4H-SiC(000-1) with every top-layer C atom bearing a single H, etch step (*Si)2CH2 → the surface without it + CH2(g) (CH2 leaving; once the site has reacted with 1 H2), simulation cell with a 0.98 nm² cross-section parallel to the surface by ωB97M-V//r2SCAN+rVV10 (remark: r2SCAN+rVV10 missed its lab check on barriers; a spin crossing wasn't calculated; no saddle was found; on the hexagonally stacked one of this polytype's two terraces) => E_act 4.99 eV
silanol-terminated SiO2(101) in the α-cristobalite structure, α_OH = 4.9 OH/nm² (single silanols only), reaction O-Sb(OEt)2* + H → O-Sb(OEt)(OCHMe)* + H2 (hydrogen abstraction by a radical; following O-H* + Sb(OEt)3 → O-Sb(OEt)2* + EtOH; the grafted Sb is bonded to one O of the surface), cell cross-section 1.63 nm² parallel to the surface by RPBE//r2SCAN+rVV10 (remark: not checked against measurements) => surface reaction barrier from the adsorbed reactant, E_act -0.02 eV, apparent activation energy (TS relative to the separated reactants) 0.05 eV, ΔE‡_rev (adsorbed products) 0.60 eV, effective energy barrier including the desorption step (largest climb from any state to any later state) 0.07 eV
Ge-terminated Si(001)-(2×1), clean apart from the reaction site, with Ge as the top atomic layer, reaction PHC(CH3)3* → PH* + H* + CH2C(CH3)2(g) (β-hydride elimination; the group's β H atom goes to a surface Ge atom that is two bonds from its site) at the two atoms of one dimer (Ge-PHC(CH3)3 and Ge-H), cell cross-section 2.36 nm² parallel to the surface by RPBE//r2SCAN+rVV10 (remark: not checked against measurements) => E_act 2.09 eV, reverse barrier height with respect to an intermediate 1.35 eV
Si(001) 2x1 (rest of the surface covered with H), reaction B(C2H5)2* → BH(C2H5)* + C2H4(g) (β-hydride elimination; the group's β H atom goes to the B atom that bore the alkyl) at the two atoms of one dimer (Si-B(C2H5)2 and Si-H), calculated in a cell of 2.36 square nanometers by HSE06-D3(BJ)//r2SCAN+rVV10 with a CCSD(T) cluster correction (remark: not checked against measurements; a lower path may exist; no saddle was found) => barrier height ΔE‡ 1.59 eV
a-Ta2O5, reaction Ta-O + CH3OH → Ta-OCH3 + H-O of one molecule with one Ta-O bond, at the bond giving the lowest saddle point located by r2SCAN on r2SCAN+rVV10 geometries (remark: barely checked against measurements; a learned potential made the glass; probably about 0.2 eV too low, to judge by coupled cluster on molecules; the search is unsure in glasses with a metal; the attacked bond doesn't fully break) => barrier to reaction from the molecule's energetically most favourable state beside the bond 0.38 eV
clean Ge(001)-2×1, reaction SnCl2(g) → SnCl2* (addition to dangling bonds; the Sn atom bridges the two sites) at the two atoms of one dimer (bare Ge and bare Ge), 2.56 nm² cell by r2SCAN+rVV10 (remark: this method missed its lab check on barriers; no saddle was found; the barrier from the intact adsorbed state is unknown) => activation energy relative to the initial point of the path 0.00 eV
amorphous TiO2, reaction Ti-O + CH3OH → Ti-OCH3 + H-O of one molecule with one Ti-O bond, at the bond with the lowest transition state found by r2SCAN on r2SCAN+rVV10 geometries (remark: barely checked against measurements; a learned potential made the glass; probably about 0.2 eV too low, to judge by coupled cluster on molecules; the search is unsure in glasses with a metal; the molecule may have easier ways to react; the attacked bond doesn't fully break) => barrier to reaction from the molecule's energetically most favourable state beside the bond 0.20 eV
otherwise clean GaAs(001) with the c(4×4)α reconstruction, reaction AsH2C(CH3)3(g) + CH3* → AsHC(CH3)3* + CH4(g) (exchange with a surface group; the molecule's H atom bonds to the surface group's C atom, and the rest of the molecule stays on the surface) at a surface Ga atom, neighbouring As with an attached H, centre dimer of its block, surface cell of 1.28 nm² by HSE06-D3(BJ)//r2SCAN+rVV10 (remark: not checked against measurements) => surface reaction barrier from the adsorbed reactant, E_act 1.61 eV, apparent activation energy (TS relative to the separated reactants) 0.44 eV, ΔE‡_rev (adsorbed products) 0.93 eV
unpassivated Ru(0001) surface, reaction Ru(EtCp)2 → Ru(EtCp)* + EtCp* (dissociative adsorption), cell cross-section 1.01 nm² parallel to the surface by RPBE//r2SCAN+rVV10 (remark: r2SCAN+rVV10 missed its lab check on barriers; a higher saddle may lie on the way; crowded by its periodic images; the saddle covers only a later part of the step) => E_a (relative to an intermediate) 0.43 eV, apparent activation energy (TS relative to the separated reactants) 1.21 eV, effective energy barrier (largest climb from any state to any later state on the path) 1.21 eV
otherwise hydrogen-covered diamond (110) surface, reaction BH2* → BH* + H* (decomposition of an adsorbed fragment; the group's H moves to a surface C atom that is bonded to its site) at two bonded surface atoms (C-BH2 and bare C), calculated in a cell of 1.07 square nanometers by HSE06-D3(BJ)//r2SCAN+rVV10 (remark: r2SCAN+rVV10 missed its lab check on barriers; other bonds change too; the surface rearranged as it relaxed) => barrier height ΔE‡ 1.20 eV, backward energy barrier 1.05 eV
β2(2×4) reconstruction of otherwise bare InAs(001), reaction AsH3(g) + Cl* → AsH2* + HCl(g) (exchange with a surface group; the molecule's H atom bonds to the surface group's Cl atom, and the rest of the molecule stays on the surface) at a surface In atom at the trench's edge, adjacent As-H group, surface supercell of 2.96 nm² by RPBE//r2SCAN+rVV10 (remark: not checked against measurements; the barrier may be largely the molecule's release from another site) => surface reaction barrier from the adsorbed reactant, E_act 1.54 eV, apparent activation energy (TS relative to the separated reactants) 1.48 eV, ΔE‡_rev (adsorbed products) 0.94 eV
bare beta-Si3N4(0001), reaction SiCl3* → SiCl2* + Cl* (further dissociation; following Si2Cl6 → SiCl3* + SiCl3*; the grafted Si is bonded to one N of the surface; SiCl3 = trichlorosilyl), cell cross-section 1.50 nm² parallel to the surface by r2SCAN+rVV10 (remark: not checked against measurements; the starting surface has a lower form) => E_act 0.61 eV
bare tetragonal SrTiO3(001), TiO2-ended, etch step CHF3(g) → CHF2 (on 1 O and 1 Ti) + F (on 1 Ti) (CHF3 breaking its C-F bond), 1.21 nm² cell by rev-vdW-DF2//r2SCAN+rVV10 (remark: not checked against measurements) => forward activation barrier starting from the adsorbed reactant 1.30 eV, energy of the transition state relative to the isolated reactants 0.84 eV, energy barrier for the back reaction 2.95 eV, overall activation barrier (maximum energy increase from any state to a subsequent one) 1.30 eV
hydroxylated wurtzite ZnO(0001), with 5.6 bridging OH per nm², reaction O-H* + SiCl4 → O-SiCl3* + HCl (first ligand exchange), 1.08 nm² cell by rev-vdW-DF2//r2SCAN+rVV10 (remark: r2SCAN+rVV10 missed its lab check on barriers; the polar slab has an unscreened field; the products lie above the transition state; the saddle covers only part of the step) => E(TS) − E(adsorbed reactants) 0.48 eV, ΔE‡ relative to separated reactants -1.14 eV
OH-covered bixbyite In2O3(111), bridging OH site density 3.4 per nm², reaction O-H* + SiH3(NiPr2) → O-SiH3* + HNiPr2 (first ligand exchange), cell cross-section 1.78 nm² parallel to the surface by r2SCAN+rVV10 (remark: this method missed its lab check on barriers; a barrierless path may exist; a lower path may exist; the saddle may be that of another motion) => surface reaction barrier from the adsorbed reactant, E_act 0.37 eV, apparent activation energy (TS relative to the separated reactants) -0.47 eV, ΔE‡_rev (adsorbed products) 0.81 eV